DFT results

An O atom (bonded to 4 In; 3.09 Å from the defect) at interstitial H (charge +1; as a hydroxyl; nearest metals In at 2.6 Å, In at 2.7 Å, In at 2.8 Å, Ga at 2.8 Å and In at 3.0 Å) in amorphous In-Ga-Zn oxide (In:Ga:Zn = 3:1:1) was studied in DFT-r2SCAN (remark: not checked against measurements; a learned potential made the glass; without the cell's charged background, about 0.2 eV higher per unit of positive charge; with the core hole its sign may differ), where its initial-state O 1s binding-energy shift (relative to its element's mean in the defect-free film) equals 0.24 eV and its initial-state O 1s binding-energy shift (relative to the same atom without the defect) equals 0.28 eV.
Within r²SCAN ΔSCF on HSE06 geometries, an N atom (bonded to 3 Si at 1.69 to 1.83 Å; 2.6 Å from the defect's centre; 5.1 Å into the amorphous Si3N4 from the interface at the metal face (0001) of Al0.25Ga0.75N) at an N dangling bond (backed by two Si) (charge 0; spin moment 1 μB; 3.3 Å into the amorphous Si3N4 from the interface at the metal face (0001) of Al0.25Ga0.75N) in a stack of Al₀.₂₅Ga₀.₇₅N with Si₃N₄ films on its polar faces (remark: atoms' shifts narrowly missed their lab check; one small model of the interface; the mean of any spin-split line; includes this model's interface dipole) is found to have a core-level N 1s binding-energy shift (relative to the mean line inside the Al0.25Ga0.75N without the defect) of 0.12 eV.